Computed values

Calculations on an O vacancy with 2 N in place of 2 O beside it near the interface of amorphous Al2O3 on amorphous In3GaZn2O8 (distance from interface 1 into the amorphous In3GaZn2O8: 0.4 Å) with HISS (remark: one site in one model; a metastable level in HSE06; the glass itself may hold the carrier; an unsure charge correction; the same calculation in HSE06 missed its lab check) yield a Fermi level above the amorphous In3GaZn2O8 VBM at which charge states +4 and +3 have equal formation energy of 2.65 eV.